Calculations on surface decomposition of CH4* to CH3* + H* on the Al termination of RuAl(100) with rev-vdW-DF2 (remark: not checked against measurements) yield a ΔE of reaction with adsorbates at infinite separation of 0.03 eV.

Calculations on the reaction Al(Me-amd)(C2H5)* → Al(Me-amd)* + C2H5* on Al/Ir-terminated IrAl(110) (Me-amd: N,N'-dimethylacetamidinate) with r2SCAN+rVV10//rev-vdW-DF2 (remark: this method puts whole depositions too far uphill) yield a ΔE of reaction with adsorbates at infinite separation of -0.19 eV.

With RPBE//rev-vdW-DF2, we obtain for *CH3N(CH3)CH2CHN(CH3)CH3 → *CH3N(CH3)CH2CN(CH3)CH3 + *H on the Al/Ni-terminated NiAl(110) facet (remark: not checked against measurements) a ΔE of reaction with adsorbates at infinite separation of 0.39 eV.

With r2SCAN+rVV10//rev-vdW-DF2, we obtain for the reaction MoBr* → Mo* + Br* on Si-terminated tetragonal MoSi2(112) (remark: this method puts whole depositions too far uphill) a ΔE of reaction with adsorbates at infinite separation of 0.70 eV.

With optB88-vdW//rev-vdW-DF2, we obtain for the reaction Ta(CH3)2* → Ta(CH2)(CH3)* + H* on Al-terminated Al3Ta(110) (remark: this method puts whole depositions too far uphill) a ΔE of reaction with adsorbates at infinite separation of 0.34 eV.

Calculations on the bond scission of adsorbed CoH(PF3)2 that gives Co(PF3)2* and H* on cobalt (0001) with optB88-vdW//rev-vdW-DF2 (remark: this method puts whole depositions too far uphill; a bond is so stretched that an adsorbate may be little more than its pieces; a ligand is bound by another atom than usual) yield a ΔE of reaction with adsorbates at infinite separation of -0.32 eV.

Calculations on the bond scission of adsorbed CH2C that gives CHC* and H* on molybdenum (321) with optB88-vdW//rev-vdW-DF2 (remark: not checked against measurements) yield a ΔE of reaction with adsorbates at infinite separation of -0.70 eV.

Calculations on the reaction Ni(EtCp)* → Ni* + (EtCp)* on Ni(111) with r2SCAN+rVV10//rev-vdW-DF2 (remark: this method puts whole depositions too far uphill) yield a ΔE of reaction with adsorbates at infinite separation of 0.35 eV.